{"compound": "bare Ru(0001) surface", "system": "reaction Ru(EtCp)2 → C14H17Ru* + H* (by C-H scission; Ru(EtCp)2 = bis(ethylcyclopentadienyl)ruthenium) at a full inhibitor layer of acetylacetone (enol) (bound by Hacac → C5H7O2* + ½ H2; 2.5 per nm²), 1.57 nm² of surface per supercell", "method": "r2SCAN+rVV10", "remark": "not checked against measurements; the inhibitors move aside, over an unknown barrier", "reaction energy before product desorption, relative to the separated reactants [eV]": -0.55}
{"compound": "bare Mo(110)", "system": "reaction HfCl4 → HfCl3* + Cl* at a full inhibitor layer of acetic acid (bound by AcOH → C2H3O* + O* + ½ H2; 3.9 per nm²), less one molecule per cell,, 1.54 nm² cell", "method": "optB88-vdW//r2SCAN+rVV10", "remark": "not checked against measurements", "reaction energy before product desorption, relative to the separated reactants [eV]": -2.53}